Simulation summary

compound & space group & method & result \\
\hline
Hg2CdS3 & Cmc21 & r2SCAN+rVV10 & mean electron mass 0.07 m_e \\
AuZnAl & Fddd & DFT-r2SCAN & mean Bader charge (Au) -2.28 e; mean Bader charge (Zn) 0.44 e; mean Bader charge (Al) 1.84 e \\
CdC5ONH5Cl2 & C2/c & r2SCAN+rVV10 & field gradient Vzz (O) 12.0 ×10²¹ V/m²; field gradient's asymmetry (O) 0.64; quadrupole coupling size (O) 7.40 MHz; highest NQR line (O) 2.08 MHz; field gradient Vzz (Cl) -6.40 ×10²¹ V/m²; field gradient's asymmetry (Cl) 0.08 \\
Cs4UO2(PO4)2 & P4_2/nmc & DFT-r2SCAN & field gradient Vzz (P) -3.71 ×10²¹ V/m²; field gradient's asymmetry (P) 0.72 \\
Y2Mg3In4 & Cmce & DFT-r2SCAN & reflectance (450 nm) 59 %; reflectance (550 nm) 60 %; reflectance (633 nm) 61 %; reflectance (650 nm) 62 % \\
Tl2BaSnTe4 & I-42m & DFT-HSE06 & calculated band gap 0.84 eV \\
CsFe(SO4)2 & P-3 & DFT-HSE06 & sizes of the largest moments within atomic spheres (Fe) 4.12 μB \\
Sr4Bi2S & Cmce & r2SCAN+rVV10 shifted to the HSE06 gap & refractive index at 589 nm (along a) 3.84; refractive index at 589 nm (along b) 3.35; refractive index at 589 nm (along c) 3.62 \\